alpha-cristobalite SiO2 (101) surface carrying 4.9 × 10¹⁴ single silanols/cm², band of the Hf-Cl stretch of Cl bonded to Hf (the lower in wavenumber of 2 such; one mode per cell) at the reacting site after the step Si-O-H* + HfCl4 → Si-O-HfCl3* + HCl (earlier: SiCl4 binds at O-H and loses Cl as HCl, then H2O replaces the grafted group's Cl with OH, releasing HCl (three times)), simulation cell of 1.6 nm² / r2SCAN+rVV10 (remark: such values missed their lab check in r2SCAN+rVV10; the product may have lower forms; less sure, as it couples to atoms that were held) / harmonic wavenumber 321 cm-1 / harmonic wavenumber with D in place of H 318 cm-1